Computed values

PBE predicts that tetragonal Pb2WMoO8 [I-4] (-1.5% isotropic strain within the (100) plane) has a volume of 15.4 Å3/atom.

PBE+D3(BJ) predicts that orthorhombic Mg7PbSe6Te2 [Amm2] has a hole effective mass (harmonic mean over directions) of 2.303 m_e.